Computed values

* single N2 molecule in an interstitial position in low-density (5.53 g/cm³) amorphous InGaZnO4, next to a void, where at charge 0 it settles as molecular N2, both N atoms lacking metal bonds, Fermi level at the bottom of the conduction band, N2 gas as the reference state: HSE06 (relaxed in HSE06) (remark: a learned potential made the glass; not checked against measurements; without dispersion; one site in one model) defect formation energy E^f[X^q] for q = 0 1.33 eV
* SiHI2 adsorbed on Si-terminated CoSi2(111) precovered with 6.3 I per nm², 1.12 nm² cell: rev-vdW-DF2 total net Bader charge summed over the adsorbate atoms -0.25 e, adsorption-induced work function shift Δφ 0.48 eV, highest unscaled harmonic adsorbate frequency ω_max 2159 1/cm
* fluorinated monoclinic ZrO2(-111), with 18.0 F per nm², reaction Zr* + 4 F* + 2 C2H6(g) → Zr vacancy + ZrF2(C2H5)2(g) + 2 HF(g) at a top Zr atom (originally bonded to already come out onto the surface, 6.4 Å from its site, and has 6 F), in a rebuilt form of the surface, 1.33 nm² cell: r2SCAN+rVV10 (remark: this method missed its lab check on which materials etch; the surface has many rebuilt forms, and lower ones may exist; the surface is metastable, as it has a lower form) overall ΔE per removed atom 7.50 eV
* 7.6×10²⁰ cm⁻³ Bi-doped SiC (polytype 3C, F-43m, C-site dopant fraction 1.56%), periodic charge-neutral doping, pristine r2SCAN lattice constants, SOC not included: HSE06 on r2SCAN geometries (remark: not checked against measurements; the valence band edge is ill-defined) calculated mean energy of the Bi p level in the gap (above the valence band edge) 0.47 eV, calculated bottom of the Bi p level in the gap (above the valence band edge) 0.39 eV, calculated top of the Bi p level in the gap (above the valence band edge) 0.59 eV, occupation of the Bi p level between the VBM and CBM 100 %, share on Bi of the Bi p level in the gap 27 %
* Al3Ta in I4/mmm, Ta on Al's site paired with one Al vacancy, D022 structure: DFT-PBEsol (remark: the same calculation in r2SCAN missed its lab check on diffusion in compounds) in-plane migration energy Em (⊥ c) 1.40 eV, basal-plane diffusion activation energy Q, E_f + Em, stoichiometric composition at 300 °C 4.02 eV, diffusion barrier within the basal plane with the lowest metastable state along the pathway as the energy zero 0.63 eV, Em along c 1.77 eV, Q∥c (formation plus migration), stoichiometric crystal at 300 °C 4.39 eV
* H atom transfer from adsorbed SiH3 to the Si-terminated (112) surface of tetragonal WSi2, leaving SiH2*: harmonic transition-state theory on RPBE//rev-vdW-DF2 (remark: no saddle, as the path falls straight to the products) log10(kf/s⁻¹) at 200 °C 6.6, log10(kf/s⁻¹) at 300 °C 7.5, log10(kf/s⁻¹) at 400 °C 8.0, log10 of the backward rate constant in site⁻¹ s⁻¹ at 300 °C and unit coverages 6.0
* the reaction CH2CCH* → CH2C* + CH* on Ir(111): optB88-vdW//rev-vdW-DF2 (remark: the same calculation in rev-vdW-DF2 missed its lab check) energy barrier for the surface reaction from the adsorbed initial state 0.85 eV
* Si0.5Ge0.5(100)-(2×1) precovered with 1 ML H (one per dimer atom), after adsorptive uptake of 19.6 O/nm², 1.23 nm² slab cell: r2SCAN+rVV10 (remark: a rebuilt layer, which a real surface needn't reach; from a provisional projection; one random arrangement of the alloy) mean ICOHP of the intact back bonds to Ge, Si before the modification (surface Ge bonded to 2 O of the added atoms) -5.25 eV, mean ICOHP of the intact back bonds to Ge, Si after the modification (surface Ge bonded to 2 O of the added atoms) -5.15 eV
* gas-phase dissociative ionization e⁻ + IrCp(PH3) → Ir(PH3) + Cp⁺ + 2 e⁻: PBE0-D3(BJ)//ωB97X-D3(BJ) (remark: not checked against measurements) thermochemical onset at 0 K 11.51 eV
* TiAlN2 in I41/amd, zinc diffusion by exchange with a vacancy, alloy with ordered site occupancy, diffusing atom at a N lattice site, forming a pair with a missing N atom: DFT (r2SCAN) QB(Zn, TS) from Bader charge analysis -0.94 e, Zn magnetic moment at the saddle point 0.0 Bohr magnetons, relaxation volume ΔV_rel at the transition state 18.7 Å³, closest Zn-N contact in the saddle-point configuration 1.82 Å, closest Zn-Ti contact in the saddle-point configuration 2.27 Å, closest Zn-Al contact in the saddle-point configuration 2.28 Å
* amorphous indium gallium zinc oxide with an atomic ratio of In:Ga:Zn = 2:2:1, O atom (bonded to 2 In and 1 Ga; 3.36 Å from the defect) at interstitial H (charge +1; as a hydroxyl; nearest metals Ga at 2.2 Å, Ga at 2.5 Å, Ga at 2.7 Å, In at 2.8 Å and Ga at 3.3 Å): LAK on r2SCAN geometries (remark: such values missed their lab check; a learned potential made the glass) C_Q (e²qQ/h) of ¹⁷O 5.07 MHz
* zinc-blende ZnS in F-43m, vacancy of Zn next to interstitial H, in its lowest form at each charge: hybrid DFT (HSE06) (remark: not checked against measurements) relaxation volume at charge -1, Fermi level at the top of the valence band -3.8 Å³, relaxation volume in charge state -1 with the Fermi level at the conduction band minimum -13.9 Å³, change in formation energy per unit tensile biaxial strain in the (001) plane for charge state -1 with the Fermi level at the valence band maximum 15 meV/%, strain derivative of the defect formation energy for uniaxial stress along [110] (tensile strain positive), charge state -1, EF at the VBM, minimum over defect orientations 0 meV/%, max. dE_f/dε over orientations (uniaxial stress ∥ [110], tensile ε > 0, q = -1, EF = E_VBM) 15 meV/%
* the reaction SiH3OC(CH3)(CHC(CH3)(O))* → SiH2OC(CH3)(CHC(CH3)(O))* + H* on Co/Si-terminated CoSi(100): optB88-vdW//rev-vdW-DF2 (remark: the same calculation in rev-vdW-DF2 missed its lab check; a lower, chelated state may have been missed; it probably has a faster way to split) energy barrier for the surface reaction from the adsorbed initial state 0.22 eV
* RhAl in Pm-3m, Mn substituting for Al at the (110) antiphase boundary, 1/2[1-11] shift, after a sideways translation away from the ideal geometry: DFT (r2SCAN) local magnetic moment on Mn in the site adjacent to the fault plane 3.85 Bohr magnetons, m_Mn away from the fault (bulk-like site) 3.90 Bohr magnetons
* otherwise H-covered GaN(0001), reaction SiH4(g) + NH2* → NH(SiH3)* + H2(g) (exchange with a surface group; the two bonds swap partners) at a surface Ga atom, H on three top atoms in four, a neighbouring Ga bears H, 1.05 nm² cell: ωB97M-V//r2SCAN+rVV10 (remark: not checked against measurements; the surface rearranged as it relaxed) E_ads of the unreacted molecule (negative = bound) -0.62 eV, reaction energy from separated reactants to separated products -0.57 eV, reaction energy to the adsorbed product state, referenced to the separated reactants, before desorption -0.84 eV, desorption energy of the gas-phase product 0.26 eV
* the reaction CH3CH* → CH2CH* + H* on Al/Co-terminated CoAl(110): optB88-vdW//rev-vdW-DF2 (remark: not checked against measurements) reaction energy at infinite separation of the adsorbed species -0.45 eV
* gas-phase reaction Bi(OiPr)3 → Bi(OiPr)2 + OiPr: PBE0-D3(BJ) r(Bi-O), leaving ligand, reactant geometry 2.053 Å, total WMBO to the leaving ligand 0.74, compliance-based force constant of the bond that breaks 265 N/m, q_Bader(LG), reactant (LG = leaving group) -0.60 e, ΔE_elec for dissociation into unrelaxed fragments 301 kJ/mol
* N at the Σ13 (431)[-111] symmetric tilt grain boundary in fcc Cu, interstitial, 3.07 solute atoms per nm²: LAK + Landauer transport (remark: the same calculation in r2SCAN missed its lab check on pure metals' clean boundaries; the solute changed the boundary's structure; may not be converged) excess specific resistance relative to the clean boundary 0.438 fΩ m², AR 0.584 fΩ m², average probability of electron reflection 40.3 %, areal Landauer conductance 0.6890 ×10¹⁵ S/m²
* gaseous AlF2⁺, singlet, cation of: aluminium difluoride: ωB97X-D3(BJ) zero-point energy correction 0.143 eV
* a-SiO2, reaction Si-O + HBr → Si-Br + H-O of one molecule with one Si-O bond, site selected for a low-lying product state, Si–O distance 1.62 Å, first shell of 4 O for the attacked Si and 2 Si for the leaving O, Si–O–Si = 143°: r2SCAN on r2SCAN+rVV10 geometries (remark: the same calculation in r2SCAN+rVV10 missed its lab check on reaction energies; a learned potential made the glass) ΔrE relative to the infinitely separated molecule and glass, negative if exoergic -0.01 eV
* gas-phase reaction Ta(CH2SiMe3)Cl4 → TaCl4 + CH2SiMe3: CCSD(T)//PBE0-D3(BJ) ΔH_diss(298 K) of the bond 250.3 kJ/mol
* In2O3 (bixbyite), (111) surface, no adsorbates, ligand transfer O* + BBr3 → O-BBr2* + Br*, which hands Br to a top In atom (originally bonded to 5 O), 1.78 nm² slab cell: transition-state theory on rev-vdW-DF2//r2SCAN+rVV10 (remark: not checked against measurements; a higher saddle may lie on the way; the barrier may be largely the molecule's release from another site; the ligand ends on another atom; the saddle covers only a later part of the step) lg(k/s⁻¹) at 150 °C, reactant already adsorbed 2.5, lg(k/s⁻¹) at 250 °C, reactant already adsorbed 4.6, lg(k/s⁻¹) at 350 °C, reactant already adsorbed 6.0
* gaseous Co(NH2)(chd), name: amido(1,3-cyclohexadiene)cobalt: B2GP-PLYP-D3(BJ)//ωB97X-D3(BJ) (remark: not checked against measurements; a ground state's spin is unsure) anion VDE 1.49 eV
* gas-phase dissociative ionization e⁻ + ZrMeF3 → ZrF3 + CH3⁺ + 2 e⁻: B2GP-PLYP-D3(BJ)//ωB97X-D3(BJ) (remark: not checked against measurements) thermochemical onset at 0 K 12.89 eV
* gas-phase dissociation BCl2(OMe)⁻ → BCl(OMe) + Cl⁻: ωB97M-V//ωB97X-D3(BJ) (remark: not checked against measurements; the ion is at best metastable) D(0 K) 1.25 eV
* encounter complex of SiCl3(CH2CH2CH3) and Si(OCH3)(OSiH3)3 on the gas-phase pathway to Si(OSiH3)3(OSiCl2(CH2CH2CH3)) and CH3Cl, singlet; second reactant: a molecular model of a methoxy group; surface modeled: silica: ωB97M-V//ωB97X-D3(BJ) (remark: not checked against measurements) 298 K enthalpy referenced to the isolated reactants -27.1 kJ/mol
* Sn in place of Nb at the 180° domain wall on (11-20) in R3c LiNbO3, the Y wall, charge -1, defect at (0.5, 0.5, 0.5) of the non-polar parent's rhombohedral cell, one defect per 82 Å² of wall: PBEsol on r2SCAN+rVV10 geometries (remark: not checked against measurements) ΔE‡ for motion of the undefected domain wall, same area of wall 0.172 eV
* step NH3* + Cl* → NH2* + HCl* on Mo(110) with a preadsorbed Cl coverage of 5.3 nm⁻², slab cell with a surface area of 1.12 nm²: r2SCAN+rVV10//rev-vdW-DF2 (remark: the same calculation in rev-vdW-DF2 missed its lab check on clean surfaces' barriers; the clean surface's value is doubtful) ΔETS relative to the clean surface (gas-phase reference for both) 0.59 eV
* the gas-phase reaction BCl3 + NH3 → BCl2(NH2) + HCl: r2SCAN-D4//PBE0-D3(BJ) (remark: not checked against measurements) reaction enthalpy ΔHr at T = 298 K -50.5 kJ/mol
* the aqueous equilibrium [Fe(H2O)6]³⁺ + C6H4N3⁻ ⇌ [Fe(C6H5N3)(OH)(H2O)4]²⁺ + H2O, ligand, in any protonation state: benzotriazole: PBE0-D3(BJ)/SMD//B3LYP-D4 with 12 explicit outer waters (remark: the same calculation in ωB97M-V/SMD missed its lab check; the method's mean absolute error on like measurements is 2.2 log units; a structure keeps a stray imaginary mode) common logarithm of the equilibrium binding constant at 25 °C 6.3
* nitrided SiO2/Si(001), N atom (bonded to 2 Si at 1.62 to 1.63 Å with an angle of 130°; 0.0 Å from the defect's centre; 1.8 Å into the amorphous SiO2 from the interface) at an N dangling bond (backed by two Si) (charge -1; 1.8 Å into the amorphous SiO2 from the interface) in a stack: r2SCAN ΔSCF on HSE06 geometries (remark: atoms' shifts narrowly missed their lab check; one small model of the interface) change in the same atom's N 1s binding energy on introducing the defect -3.39 eV
* amorphous WO3 with 4.1 OH per nm² (a model of tungsten's native oxide), reaction aniline → NHPh* + H* (by N-H scission), 1.46 nm² cell: HSE06-D3(BJ)//r2SCAN+rVV10 (remark: r2SCAN+rVV10 missed its lab check on barriers; one patch of a glass that a learned potential made) reaction barrier from the adsorbed state 1.67 eV, TS energy relative to separated reactants 0.56 eV